Computed values

According to GGA-PBEsol, Li2TaNbO6 (R-3) (at 4 GPa) (remark: doubtful) has a hole mass (harmonic mean over directions) of 1.619 m_e.
At the GGA-PBEsol level, ordered Ge$_{1.5}$Sn$_{1.5}$N$_4$ (R$\bar{3}$m, no. 166) shows a hole mass (harmonic mean over directions) of 0.692 m_e.
According to revPBE, Lu$_2$ScAlO$_6$ (I4/m, no. 87) (remark: doubtful) has a hole mass (harmonic mean over directions) of 1.095 m_e.
According to GGA-PBE, In$_5$AlP$_6$ (Pm, no. 6) (biaxially strained by -2% in the (001) plane) has a hole mass (harmonic mean over directions) of 0.169 m_e, an energy relative to the unstrained cell of 9.053 meV/atom and a mean in-plane stress, positive in tension of -2.909 GPa.
At the WC level, Na$_2$PdC$_2$ (P$\bar{3}$m1, no. 164) (biaxially strained by -1.2% in the (0001) plane) (remark: doubtful) shows a hole mass (harmonic mean over directions) of 0.764 m_e.
At the GGA-PBEsol level, CsZnBr$_3$ (P6$_3$/mmc, no. 194) (remark: doubtful) shows a hole mass (harmonic mean over directions) of 1.028 m_e.
At the r²SCAN level, yttrium chloride (YCl$_3$) (P6$_3$/m, no. 176) (under 3 GPa pressure) (remark: doubtful) shows a hole mass (harmonic mean over directions) of 2.042 m_e.
According to GLLB-SC, sodium carbonate (Na$_2$CO$_3$) (C2/m, no. 12) (biaxially strained by +2% in the (010) plane) (remark: doubtful) has a hole mass (harmonic mean over directions) of 3.924 m_e.